When the gas-phase reaction CH3CH2OH + cyclo[NHSiH2NHSiH2] → CH3CH2OSiH2NHSiH2NH2 (second reactant: a molecular model of a silazane ring of two Si; surface modeled: silicon nitride) is calculated with r²SCAN-D4//ωB97X-D3(BJ) (remark: not checked against measurements; a structure keeps a stray imaginary mode), the enthalpic barrier at 298 K from infinitely separated reactants along the singlet reaction path is 19.9 kJ/mol. When the vapor-phase conversion of SiH₂I₂ and SiH₃ into SiH₂I and SiH₃I by an abstraction mechanism is calculated with PBE0-D3(BJ)//ωB97X-D3(BJ) (remark: the same calculation in ωB97M-V missed its lab check on activation energies), the Δ‡H at 298 K (doublet PES, referenced to separated reactants) is 5.6 kJ/mol. We ran CCSD(T)//ωB97X-D3(BJ) on the gas-phase formation of MoO(NH₂NH)Cl₃ and HCl from MoOCl₄ and N₂H₄ by protonolysis (remark: the same calculation in ωB97M-V missed its lab check on activation energies; its basis overbinds saddles with such heavy atoms, so the barrier is probably too low) and found that its enthalpic barrier at 298 K from infinitely separated reactants along the singlet reaction path is -43.4 kJ/mol. We ran PBE0-D3(BJ)//ωB97X-D3(BJ) on the gas-phase ligand-exchange reaction SiF₄ + Al(C₂H₅)₃ → SiF₃CH₂CH₃ + Al(C₂H₅)₂F (remark: not checked against measurements) and found that its enthalpic barrier at 298 K from infinitely separated reactants along the singlet reaction path is 25.8 kJ/mol. We ran r²SCAN+rVV10//PBE0-D3(BJ) on the gas-phase reaction CH3NHCN → CH2NCN + H2 (remark: the same calculation in ωB97M-V missed its lab check on main-group barriers) and found that its transition-state enthalpy relative to reactants at 298 K, one step is 370.7 kJ/mol. We ran ωB97M-V//PBE0-D3(BJ) on the gas-phase reaction P(OMe)3 + NH3 → P(NH2)(OMe)2 + MeOH (remark: not checked against measurements; the barrier from the reactants' complex may be much higher) and found that its single-step enthalpy of the transition state relative to separated reactants at 298 K is 193.3 kJ/mol, its Gibbs free energy of activation at 298 K and 1 bar (one step, relative to separated reactants) is 243 kJ/mol, its Gibbs free energy of activation at 500 K and 1 bar (one step, relative to separated reactants) is 276 kJ/mol and its Gibbs free energy of activation at 700 K and 1 bar (one step, relative to separated reactants) is 308 kJ/mol. We ran PW6B95-D3(BJ)//ωB97X-D3(BJ) on the vapor-phase conversion of InCl₃ and SiH₃ into InCl₂ and SiH₃Cl by an abstraction mechanism (remark: the same calculation in ωB97M-V missed its lab check on activation energies) and found that its Δ‡H at 298 K (doublet PES, referenced to separated reactants) is -39.1 kJ/mol. When the gas-phase reaction SiH3Me → SiH2 + CH4 is calculated with ωB97M-V//PBE0-D3(BJ) (remark: this method missed its lab check), the HTS − H_reactants at 298 K, single step is 301.2 kJ/mol, the one-step free-energy barrier, ΔG‡, at T = 298 K and p = 1 bar is 296 kJ/mol, the one-step free-energy barrier, ΔG‡, at T = 500 K and p = 1 bar is 294 kJ/mol and the one-step free-energy barrier, ΔG‡, at T = 700 K and p = 1 bar is 291 kJ/mol. We ran optB88-vdW//PBE0-D3(BJ) on the gas-phase reaction CH2CCHC(CH2)OH → CH2CCHCCH + H2O (remark: the same calculation in ωB97M-V missed its lab check on main-group barriers) and found that its transition-state enthalpy relative to reactants at 298 K, one step is 274.2 kJ/mol. When the gas-phase abstraction reaction of H atoms with SiH₄ to give SiH₃ and H₂ is calculated with ωB97M-V//ωB97X-D3(BJ) (remark: this method missed its lab check on activation energies), the Δ‡H at 298 K (doublet PES, referenced to separated reactants) is 14.1 kJ/mol. We ran ωB97M-V//PBE0-D3(BJ) on the gas-phase reaction Al(N(CH3)2)2Cp → Al(CH3NCH2)Cp + HN(CH3)2 (remark: this method missed its lab check on main-group barriers; the saddle lies below the separated products) and found that its transition-state enthalpy relative to reactants at 298 K, one step is 212.9 kJ/mol. When the gas-phase reaction GeEt4 + NH3 → GeEt3(NH2) + C2H6 is calculated with r²SCAN-D4//PBE0-D3(BJ) (remark: not checked against measurements; the barrier from the reactants' complex may be much higher), the single-step enthalpy of the transition state relative to separated reactants at 298 K is 217.2 kJ/mol. We ran ωB97M(2)//PBE0-D3(BJ) on the gas-phase reaction BEt3 + H2S → BEt2(SH) + C2H6 (remark: not checked against measurements; the barrier from the reactants' complex may be much higher) and found that its single-step enthalpy of the transition state relative to separated reactants at 298 K is 83.7 kJ/mol. When the gas-phase reaction SiH3(iBu) → SiH4 + Me2C=CH2 is calculated with ωB97M-V//PBE0-D3(BJ) (remark: not checked against measurements), the HTS − H_reactants at 298 K, single step is 293.9 kJ/mol, the one-step free-energy barrier, ΔG‡, at T = 298 K and p = 1 bar is 301 kJ/mol, the one-step free-energy barrier, ΔG‡, at T = 500 K and p = 1 bar is 305 kJ/mol and the one-step free-energy barrier, ΔG‡, at T = 700 K and p = 1 bar is 309 kJ/mol. We ran r²SCAN+rVV10//PBE0-D3(BJ) on the gas-phase reaction Zn(C2H5)(hfac) → ZnH(hfac) + C2H4 (hfac: hexafluoroacetylacetonate) (remark: the same calculation in ωB97M-V missed its lab check on main-group barriers) and found that its transition-state enthalpy relative to reactants at 298 K, one step is 179.9 kJ/mol. When the gas-phase reaction Ge(OEt)2 → GeH(OEt) + MeCHO is calculated with PBE0-D3(BJ)//ωB97M-V (remark: not checked against measurements; the saddle lies below the separated products), the HTS − H_reactants at 298 K, single step is 136.2 kJ/mol. When the gas-phase reaction Al(CH3)2Cp → Al(CH2)Cp + CH4 is calculated with rev-vdW-DF2//PBE0-D3(BJ) (remark: the same calculation in ωB97M-V missed its lab check on main-group barriers), the transition-state enthalpy relative to reactants at 298 K, one step is 277.0 kJ/mol. When the gas-phase ligand exchange via proton transfer WCl₅ + HN(CH₃)₂ → W(N(CH₃)₂)Cl₄ + HCl is calculated with PW6B95-D3(BJ)//ωB97X-D3(BJ) (remark: the same calculation in ωB97M-V missed its lab check on activation energies; strong spin-orbit coupling is left out), the Δ‡H at 298 K (doublet PES, referenced to separated reactants) is 15.1 kJ/mol. When the gas-phase reaction Hf(CH3O)(MeCp)2(CH3) + SiH3NHSiH3 → Hf(N(SiH3)2)(CH3O)(MeCp)2 + CH4 (second reactant: a molecular model of an imide bridge; surface modeled: silicon nitride) is calculated with PBE0-D3(BJ)//ωB97X-D3(BJ) (remark: not checked against measurements), the enthalpic barrier at 298 K from infinitely separated reactants along the singlet reaction path is 74.7 kJ/mol. When the gas-phase reaction Mo(NtBu)2(NMe2)2 + H2 → Mo(NtBu)2H(NMe2) + HNMe2 is calculated with ωB97M-V//PBE0-D3(BJ) (remark: not checked against measurements), the single-step enthalpy of the transition state relative to separated reactants at 298 K is 123.2 kJ/mol, the Gibbs free energy of activation at 298 K and 1 bar (one step, relative to separated reactants) is 161 kJ/mol, the Gibbs free energy of activation at 500 K and 1 bar (one step, relative to separated reactants) is 187 kJ/mol and the Gibbs free energy of activation at 700 K and 1 bar (one step, relative to separated reactants) is 214 kJ/mol. When the gas-phase protolysis Ni(tmeda)Cl2 + HI → Ni(tmeda)ClI + HCl (tmeda: tetramethylethylenediamine) is calculated with ωB97M-V//ωB97X-D3(BJ) (remark: this method missed its lab check on activation energies), the 298 K activation enthalpy for the triplet channel measured from the separated-reactant asymptote is -4.8 kJ/mol. We ran ωB97M(2)//PBE0-D3(BJ) on the gas-phase reaction Ta(NEtMe)5 + HF → TaF(NEtMe)4 + HNEtMe (remark: not checked against measurements; the reactants first form a complex; the barrier from the reactants' complex may be much higher) and found that its single-step enthalpy of the transition state relative to separated reactants at 298 K is -20.4 kJ/mol. We ran PBE0-D3(BJ) on the gas-phase reaction BMe3 + NH3 → BMe2(NH2) + CH4 (remark: not checked against measurements; the barrier from the reactants' complex may be much higher) and found that its single-step enthalpy of the transition state relative to separated reactants at 298 K is 79.3 kJ/mol and its ΔS^‡ of the elementary step at 298 K and 1 bar, vs. separated reactants is -169 J/(mol K). When the gas-phase reaction Co(MeCp)(chd) + H2 → CoH(chd) + MeCpH (chd: 1,3-cyclohexadiene) is calculated with PBE0-D3(BJ) (remark: not checked against measurements; the products need a change of spin; oxidative addition wasn't searched), the single-step enthalpy of the transition state relative to separated reactants at 298 K is 192.5 kJ/mol and the ΔS^‡ of the elementary step at 298 K and 1 bar, vs. separated reactants is -119 J/(mol K). When the gas-phase reaction GeCl3(OEt) → GeHCl3 + MeCHO is calculated with CCSD(T)//PBE0-D3(BJ) (remark: not checked against measurements), the HTS − H_reactants at 298 K, single step is 286.7 kJ/mol. When the gas-phase reaction HfCp2Cl2 + cyclo[NHSiH2NHSiH2] → Hf(cyclo[NSiH2NHSiH2])Cp2Cl + HCl (second reactant: a molecular model of a silazane ring of two Si; surface modeled: silicon nitride) is calculated with ωB97M-V//ωB97X-D3(BJ) (remark: not checked against measurements; the saddle lies below the separated products; a structure keeps a stray imaginary mode), the enthalpic barrier at 298 K from infinitely separated reactants along the singlet reaction path is 29.3 kJ/mol. When the reaction TiBr₄(g) + Si₂H₆(g) → Ti(SiH₃)Br₃(g) + SiH₃Br(g) is calculated with PW6B95-D3(BJ)//ωB97X-D3(BJ) (remark: not checked against measurements), the enthalpic barrier at 298 K from infinitely separated reactants along the singlet reaction path is 135.4 kJ/mol. When the gas-phase reaction BCl2(NHEt) → BHCl2 + HN=CHMe is calculated with ωB97M-V//PBE0-D3(BJ) (remark: not checked against measurements), the HTS − H_reactants at 298 K, single step is 240.0 kJ/mol, the one-step free-energy barrier, ΔG‡, at T = 298 K and p = 1 bar is 243 kJ/mol, the one-step free-energy barrier, ΔG‡, at T = 500 K and p = 1 bar is 244 kJ/mol and the one-step free-energy barrier, ΔG‡, at T = 700 K and p = 1 bar is 245 kJ/mol. We ran PBE0-D3(BJ) on the gas-phase reaction Li(OEt) → LiH + MeCHO (remark: not checked against measurements; the saddle lies below the separated products) and found that its HTS − H_reactants at 298 K, single step is 137.6 kJ/mol and its ΔS‡ (298 K, 1 bar), one step is 10 J/(mol K). We ran PBE0-D3(BJ) on the gas-phase reaction Sr(OEt)2 → Sr(OH)(OEt) + C2H4 (remark: not checked against measurements) and found that its HTS − H_reactants at 298 K, single step is 247.6 kJ/mol and its ΔS‡ (298 K, 1 bar), one step is -5 J/(mol K). When the gas-phase reaction CoCp(CO)2 + Si(OH)(NH2)3 → Co(OSi(NH2)3)(CO)2 + CpH (second reactant: a molecular model of a silanol on nitride; surface modeled: silicon nitride) is calculated with ωB97M-V//ωB97X-D3(BJ) (remark: not checked against measurements; another of the model's groups binds in the highest saddle, which may lie too low), the 298 K activation enthalpy for the triplet channel measured from the separated-reactant asymptote is 75.5 kJ/mol. We ran ωB97M(2)//PBE0-D3(BJ) on the gas-phase reaction SiHMe(OEt)2 + H2O → SiH(OH)(OEt)2 + CH4 (remark: not checked against measurements; the barrier from the reactants' complex may be much higher) and found that its single-step enthalpy of the transition state relative to separated reactants at 298 K is 169.6 kJ/mol.